Computed values

DFT (r2SCAN) run on SrO2 [C2/c], (10-1) surface finished: specific surface energy = 0.49 J m-2
DFT (r2SCAN) run on Al6ZnOs4Si [P2], (1 0 0) facet finished: specific surface energy = 2.52 J m-2
DFT (r2SCAN) run on HfC2N4 [P42/mnm], (1 0 1) facet finished: specific surface energy = 0.37 J m-2
DFT (r2SCAN) run on Fe4TiScGe2 [P4/mmm], (1 0 3) facet (remark: perhaps lowered by a distortion) finished: specific surface energy = 1.23 J m-2
r2SCAN+rVV10 run on SnGe6 [R-3], (41-50) facet finished: specific surface energy = 1.16 J m-2
DFT (r2SCAN) run on Cu3Pt5Li [Pmmm], (0 3 1) facet finished: specific surface energy = 1.52 J m-2
r2SCAN+rVV10 run on BaSb3 [C2/m], (001) surface finished: specific surface energy = 0.45 J m-2
DFT (r2SCAN) run on CdSrO2 [R-3m], (01-12) facet finished: specific surface energy = 0.40 J m-2
r2SCAN+D4 run on GeSiSe3 [P21/c], (1 0 0) facet finished: specific surface energy = 0.11 J m-2
r2SCAN+rVV10 run on SrBiO2Cl [I4mm], (107) surface finished: specific surface energy = 0.54 J m-2
DFT (PBEsol) run on IrTbSi [Pnma], (1 0 1) facet finished: specific surface energy = 1.37 J m-2
r2SCAN+rVV10 run on ordered Sn0.25Ge0.75Te [R3m], (21-31) facet finished: specific surface energy = 0.42 J m-2
r2SCAN+rVV10 run on Sm3Sc(HO2)(SeO4)4(OH)3·4H2O [P1], (110) surface finished: specific surface energy = 0.49 J m-2
DFT (r2SCAN) run on Cu3Co4Hf4Mg3Sb7 [R3], (41-50) facet, spin-paired calculation (remark: may be polar) finished: specific surface energy = 1.45 J m-2
r2SCAN+rVV10 run on KIn3Cl4 [R3m], (13-41) surface (remark: perhaps lowered by a distortion) finished: specific surface energy = 0.27 J m-2
DFT (r2SCAN) run on scheelite-type LaAsO4, (1 1 2) facet finished: specific surface energy = 0.89 J m-2
r2SCAN+D4 run on SbSeCl [P321], (10-13) facet (remark: perhaps lowered by a distortion) finished: specific surface energy = 0.15 J m-2
DFT (r2SCAN) run on AlRu7Ti6 [R-3], (10-11) facet finished: specific surface energy = 3.01 J m-2
DFT (r2SCAN) run on ordered NaAgGa0.25Al1.75O4 [P1], (0 1 0) facet finished: specific surface energy = 1.25 J m-2
DFT (r2SCAN) run on Be3ZnTe4 [P63mc], (10-10) facet finished: specific surface energy = 0.36 J m-2
DFT (r2SCAN) run on Ca2NiTeO6 [P21/c], (011) surface (remark: may be polar) finished: specific surface energy = 1.81 J m-2
DFT (r2SCAN) run on In2PbSrGe8N14 [P1], (0 0 1) facet (remark: may be polar) finished: specific surface energy = 1.44 J m-2
DFT (r2SCAN) run on Sr6Ge2OS [P21/c], (100) surface finished: specific surface energy = 0.59 J m-2
r2SCAN+rVV10 run on VCuTl2Se4 [P2/c], (1 0 -1) facet finished: specific surface energy = 0.27 J m-2